r2SCAN+D3(BJ)-ATM predicts that K2MgSnS4 in I-42m has a lowest zone-centre optic mode frequency (negative when imaginary) of 90.30 cm⁻¹, a mean high-frequency relative permittivity of 4.214, a n∞ (orientational average) of 2.053 and a birefringence n∥ − n⊥ relative to the optic axis of 0.147.
rVV10 gives PdNiTe4 in P2/m a lowest zone-centre optic mode frequency (negative when imaginary) of 65.69 cm⁻¹.
PBEsol gives ZrAg2 in I4/mmm, tetragonal a lowest zone-centre optic mode frequency (negative when imaginary) of 141.4 cm⁻¹.
MACE-MPA-0 (machine-learned potential) gives PtGe2 in Fm-3m (on the lattice of PtSn2) a lowest zone-centre optic mode frequency (negative when imaginary) of 76.63 cm⁻¹.
r2SCAN gives LaY2In in Pmm2, orthorhombic a lowest zone-centre optic mode frequency (negative when imaginary) of 70.13 cm⁻¹.
r2SCAN gives NaLiRaSnSe4 in I-4 (+3.6% uniaxial strain along [001], other dimensions held) a lowest zone-centre optic mode frequency (negative when imaginary) of 56.02 cm⁻¹, a mean high-frequency relative permittivity of 4.858, a n∞ (orientational average) of 2.204 and a birefringence n∥ − n⊥ relative to the optic axis of -0.002.
rVV10 predicts that Ni2Se in Cmcm, orthorhombic has a lowest zone-centre optic mode frequency (negative when imaginary) of 90.52 cm⁻¹.
PBEsol predicts that CuAlGe2O6 in R3, rhombohedral (at 8 GPa) has a lowest zone-centre optic mode frequency (negative when imaginary) of 112.7 cm⁻¹.
PBEsol gives wolframite-type InVO4 in P2/c, monoclinic (+3% biaxial strain in the (001) plane) a lowest zone-centre optic mode frequency (negative when imaginary) of 81.96 cm⁻¹, a mean high-frequency relative permittivity of 6.844 and a n∞ (orientational average) of 2.616.
PBEsol predicts that Ba4MnZn3Ge4 in I-42m, tetragonal has a lowest zone-centre optic mode frequency (negative when imaginary) of 62.44 cm⁻¹.
HSE06 gives Ti3ZnAl2 in Cmmm, orthorhombic a lowest zone-centre optic mode frequency (negative when imaginary) of 161.1 cm⁻¹.
r2SCAN gives BaRuAsO6 in P312 (remark: not the ground state) a lowest zone-centre optic mode frequency (negative when imaginary) of 93.62 cm⁻¹.
PBEsol predicts that LaPd2Ga in R-3m, rhombohedral has a lowest zone-centre optic mode frequency (negative when imaginary) of 89.20 cm⁻¹.
HSE06 gives CsNaCd2Sb2 in P-3m1, trigonal a lowest zone-centre optic mode frequency (negative when imaginary) of 43.39 cm⁻¹.
PBEsol predicts that Sr4PbSe5 in I4/m, tetragonal has a lowest zone-centre optic mode frequency (negative when imaginary) of 45.50 cm⁻¹, a mean high-frequency relative permittivity of 6.874, a n∞ (orientational average) of 2.622 and a birefringence n∥ − n⊥ relative to the optic axis of 0.271.
r2SCAN predicts that Mg2Zn2S3Se in Pm, monoclinic (+0.8% uniaxial strain along [010]) has a lowest zone-centre optic mode frequency (negative when imaginary) of 67.43 cm⁻¹, a mean high-frequency relative permittivity of 4.700 and a n∞ (orientational average) of 2.168.